compound; space group; theory; remark; average electron effective mass [m₀]
InB₃P₂Sb₂; C2, monoclinic; DFT-HSE06; -; 0.25
Y₄MgSe₇; Cm, monoclinic; DFT-r2SCAN; -; 0.57
Mg₅Cd₂O₇; R3m, rhombohedral; DFT-r2SCAN; -; 0.36
TaLa₂NaO₆; R3, rhombohedral; AM05; doubtful; 2.96
Pb₂SrS₃; P3̄m1, trigonal; SCAN+rVV10; -; 0.25
AuSbO₄; I4̄, tetragonal; mBJ; doubtful; 2.53
chromium diphosphide; P6₃/mmc, hexagonal; DFT-HSE06; -; 0.61
GaInAg₂O₄; P6̄m2, hexagonal; DFT-PBEsol; -; 0.31
Sn₂Hf₂Se₃S₅; Cm, monoclinic; HSE06+D3(BJ); doubtful; 0.50
Ag₂CaS₂; I4/mmm, tetragonal; DFT-r2SCAN; -; 0.19
CdAgKS₂; P2/c, monoclinic; AM05; -; 0.47
AgAcOS; P4/nmm, tetragonal; MS2; -; 0.26